Simulation summary

With PBEsol ΔSCF on r2SCAN+rVV10 geometries, we obtain for a C atom (in C2H6In; bonded to 3 H and In; one of 2 alike) of reacted InMe3 (split into C2H6In (on O) and CH3 (on Si)) on SiO$_{2}$ (amorphous, Si-CH$_{3}$ coverage 4.1 nm⁻²) (θ = 0.69 nm⁻²) (remark: its lab check passed, but had no case like this; one small patch, and a learned potential made the glass; other products may be lower) an E$_{B}$(C 1s) (adsorbate-free surface E$_{vac}$ = 0, calibrated to one experimental line) of 289.28 eV.